harmonic transition-state theory on RPBE//rev-vdW-DF2 predicts that SiHCl(a) → SiCl(a) + H(a) on the Mo(111) facet (remark: only an estimate, as no saddle converged; a reactant or product has no intact minimum) has a log10 of the backward rate constant in s⁻¹ (300 °C, per site at unit coverages) of 3.2.

LAK on r2SCAN geometries gives an In atom (neighbours O at 2.10, 2.14, 2.16, 2.21, 2.32 and 2.33 Å; nearest metal In at 3.09 Å; 4.49 Å from the defect) at an O vacancy holding two H (charge +1; as two H on metals; the missing O was bonded to 2 In and 2 Zn; nearest metals In at 2.0 Å, In at 2.2 Å, Zn at 2.2 Å, Zn at 2.3 Å and Ga at 3.4 Å) in amorphous InGaZnO4 of low density (5.24 g/cm³) (remark: a learned potential made the glass; this form is never the stable one in HSE06) a net s spin on the atom (in its PAW sphere) of -0.001 electrons, a net p spin on the atom (in its PAW sphere) of 0.001 electrons and a net d spin on the atom (in its PAW sphere) of 0.004 electrons.

RPBE ΔSCF on r2SCAN+rVV10 geometries predicts that a C atom (in C2H5; bonded to 2 H and C, and to 2 Ru of the surface) of reacted GaEt3 (split into C2H5Ga (on Ru) and 2 × C2H5 (on Ru)) on bare Ru(0001) surface (coverage 0.99 × 10¹⁴ cm⁻²) (remark: not checked against measurements; other products may be lower) has a core-level C 1s binding-energy shift (relative to C bonded to 2 H, C and Ga in gaseous GaEt3, after adding the adsorbate-free surface's work function) of -0.47 eV.

GGA-PBEsol gives iridium cluster (n = 3) on a bare ZrN(100) substrate (lowest-energy structure found, unreacted with the surface) (remark: the same calculation in r2SCAN+rVV10 missed its lab check) a binding energy per atom against isolated adatoms (positive if bound) of 0.62 eV, an energy to detach one atom as an isolated adatom of 0.91 eV, an energy per atom relative to the bulk metal of 1.57 eV and a binding energy per atom against free atoms (positive if bound) of 6.80 eV.

DD-PBE0 on HSE06 geometries predicts that a nearest-neighbor B_Si–P_Si pair in β-trisilicon tetranitride (charge +1, spin 1/2, about C1 symmetry, nucleus: N with 3 Si at 1.74 to 1.75 Å, 2.77 Å from the atom with the most spin) has an isotropic ¹⁴N hyperfine coupling a of 7.80 MHz, an axial ¹⁴N hyperfine coupling b (A∥ = a + 2b) of 5.79 MHz, a quadrupole coupling eQVzz/h of ¹⁴N of -1.40 MHz and a net spin on the atom (in its Voronoi cell) of 0.101 electrons.

DFT-LDA predicts that wurtzite Al0.83Sc0.17N alloyed with Ga at 8.33% of the cation sites (zero stress, one Al36Sc8Ga4N48 special quasirandom structure (SQS)) (remark: the same calculation in r2SCAN+rVV10 missed its lab check) has an optical permittivity perpendicular to c of 5.01 and an optical permittivity along c of 5.25.

r²SCAN gives an O atom (bonded to 2 Ga and 1 Zn; 2.98 Å from the defect) at an O vacancy (charge 0; the missing O was bonded to 1 In, 2 Ga and 1 Zn; nearest metals Ga at 1.6 Å, Ga at 1.7 Å, Zn at 1.8 Å, In at 2.8 Å and Ga at 3.2 Å) in amorphous indium gallium zinc oxide with an atomic ratio of In:Ga:Zn = 1:3:6 (remark: not checked against measurements; a learned potential made the glass; with the core hole its sign may differ) an initial-state O 1s binding-energy shift (relative to its element's mean in the defect-free film) of -0.09 eV and an initial-state O 1s binding-energy shift (relative to the same atom without the defect) of -0.02 eV.

r2SCAN with HSE06 band edges predicts that Si_O in ordered Hf0.5Zr0.5O2 [Cmmm] (Wyckoff 4g, CN = 1 (Hf) + 2 (Zr), ⟨d⟩ = 2.10 Å, best-case growth for incorporation, μ − μ(element) = -0.02 eV for Si and -4.64 eV for O) (remark: an unsure finite-size correction; the host itself is unstable; the chemical potentials are unsure; not checked against measurements) has a formation energy with Fermi level at valence band top (charge +6) of -16.58 eV and a formation energy with Fermi level in mid gap of -0.69 eV.

scalar-relativistic r2SCAN predicts that the vanadium–arsenic neutral-atom pair in isolation (interaction energy as a fraction of the bare internuclear repulsion, lowest state identified) (remark: not checked against measurements; r2SCAN's free V atom has a configuration that isn't the lowest in CCSD(T)) has a screening function (0.9 Å apart) of 0.0138, a screening function (1 Å apart) of 0.00970, a screening function (1.1 Å apart) of 0.00673, a screening function (1.2 Å apart) of 0.00457, a screening function (1.3 Å apart) of 0.00308 and a screening function (1.4 Å apart) of 0.00204.

r²SCAN predicts that Au on Ga's site in zinc-blende GaP [F-43m] (net spin 3 μB at charge +1 and 2 μB at charge 0) (remark: the spin is unsure; a lower electronic state was found; one charge would lose its carrier to a band; such energies were too low in their lab check) has a vertical emission energy if radiative (electron capture at charge +1) of 1.74 eV and a vertical photoionization energy (hole release from charge +1) of 0.11 eV.

ωB97M-V/SMD//B3LYP-D4 with 12 explicit outer waters plus a DLPNO-CCSD(T) correction found without them predicts that the aqueous equilibrium [Pb(C3H4N2)(H2O)3]²⁺ ⇌ [Pb(C3H4N2)(OH)(H2O)2]⁺ + H⁺ (ligand, in any protonation state: imidazole) (remark: the same calculation in ωB97M-V/SMD missed its lab check; the method's mean absolute error on like measurements is 1.9 log units) has a pKa at 25 °C of 7.5.

PBE0-D3(BJ) gives gaseous Ge(OSiMe3)4 a dipole moment of 0.01 D, a HOMO energy of -7.95 eV, a calculated HOMO-LUMO gap of 7.53 eV, a zero-point energy of 1215.0 kJ/mol, a standard entropy at 298 K of 922 J/(mol K) and a harmonic wavenumber of the strongest infrared band of 949 cm-1.

ωB97M-V//PBE0-D3(BJ) predicts that the gas-phase reaction TiI → Ti + I (remark: a ground state's spin is unsure) has a bond dissociation enthalpy at 298 K of 274.3 kJ/mol, a Gibbs energy of reaction at 298 K and 1 bar of 247 kJ/mol, a Gibbs energy of reaction at 500 K and 1 bar of 228 kJ/mol and a Gibbs energy of reaction at 700 K and 1 bar of 209 kJ/mol.

rev-vdW-DF2//r2SCAN+rVV10 predicts that SiCl4/hydroxylated bixbyite In2O3(111), bridging OH density 3.4 nm⁻² (coverage 0.56 per nm², reacted: split into SiCl3 (on O) and Cl (on In), 1 Si-Cl bond opened) (remark: not checked against measurements; other products may be lower) has a reactive adsorption energy from the gas (negative if exothermic) of -2.39 eV.

HSE predicts that a nearest-neighbor Cl_O–Va_O pair in monoclinic zirconium(IV) oxide [P21/c] (charge -2, spin 1/2, on the O site with 4 Zr at a mean 2.21 Å and the O site with 3 Zr at a mean 2.09 Å, about C1 symmetry, nucleus: O with 4 Zr at 2.14 to 2.30 Å, 2.3 Å from the atom with the most spin) has an isotropic ¹⁷O hyperfine coupling a of -2.65 MHz, an axial ¹⁷O hyperfine coupling b (A∥ = a + 2b) of -2.68 MHz, a net spin on the atom (in its Voronoi cell) of 0.036 electrons and a net p spin on the atom (in its PAW sphere) of 0.007 electrons.

rev-vdW-DF2 gives CH2CNHCH2 adsorbed on the Co/Si termination of CoSi(100) a shortest bond from adsorbate C to surface Si of 1.95 Å, a shortest bond from adsorbate C to surface Co of 1.87 Å, a longest C-H bond length within the adsorbate of 1.11 Å, a C-C bond length within the adsorbate of 1.49 Å, a longest C-N bond length within the adsorbate of 1.46 Å and a N-H bond length within the adsorbate of 1.02 Å.